a parallel bilayer of CdI2-type ZnBr2 on ZrSe2 sliding from AbC AbC to AbC BcA stacking, sites lettered from the bottom, anions in capitals, strained to a common lattice | LDA (remark: not checked against measurements; rough, as the gap is nearly or fully closed; the LDA lacks long-range dispersion) | interlayer binding energy (AbC AbC stacking) 10.30 meV/Å²